Calculated properties

When the GaTi₃N₂(10-10) surface (P6₃/mmc, No. 194) is calculated with RPBE (remark: on (10−10), O next to Ti, H to Ga and Ti), the RPBE energy barrier for H₂O dissociation from the molecularly adsorbed state is 0.40 eV, the H₂O dissociation TS energy (RPBE) is -0.092 eV and the DFT-RPBE energy of side-by-side H₂O dissociation products is -1.28 eV.
When the Ti₄NiBi₂(110) surface (I4/mcm, No. 140) is calculated with RPBE (remark: on (110), O next to Ti, H to Bi and Ti), the RPBE energy barrier for H₂O dissociation from the molecularly adsorbed state is 0.24 eV and the H₂O dissociation TS energy (RPBE) is -0.08 eV.
When the Ti₃MnCo₄(01-18) surface (R-3m, No. 166) is calculated with RPBE (remark: on (01−18), O next to Ti, H to Co and Ti), the RPBE energy barrier for H₂O dissociation from the molecularly adsorbed state is 0.34 eV and the H₂O dissociation TS energy (RPBE) is -0.28 eV.
When the (100) surface of Ta3MnRu4 (P4/mmm) is calculated with RPBE (remark: on the TaMnRu2 side of (100), O next to Ta, H to Ru and Ta), the RPBE energy barrier for H₂O dissociation from the molecularly adsorbed state is 0.34 eV and the H₂O dissociation TS energy (RPBE) is -0.30 eV.
We ran RPBE on the ScZrN₂(110) surface (P4/mmm, No. 123) (remark: on (110), O next to Zr, H to N and Zr) and found that its RPBE energy barrier for H₂O dissociation from the molecularly adsorbed state is 0.17 eV and its H₂O dissociation TS energy (RPBE) is -0.14 eV.
We ran RPBE on the Hf₆C₅O(131) surface (C2/m, No. 12) (remark: on (131), O next to Hf, H to C and Hf) and found that its RPBE energy barrier for H₂O dissociation from the molecularly adsorbed state is 0.18 eV and its H₂O dissociation TS energy (RPBE) is -0.28 eV.
We ran RPBE on the MgTi₃N₄(201) surface (Cmmm, No. 65) (remark: on (201), O next to Mg, H to Mg and N) and found that its RPBE energy barrier for H₂O dissociation from the molecularly adsorbed state is 0.28 eV and its H₂O dissociation TS energy (RPBE) is -0.07 eV.
We ran RPBE on the CrCoAs(11-21) surface (P-62m, No. 189) (remark: on the CoAs side of (11−21), O next to Cr, H to Co and Cr) and found that its RPBE energy barrier for H₂O dissociation from the molecularly adsorbed state is 0.47 eV and its H₂O dissociation TS energy (RPBE) is -0.017 eV.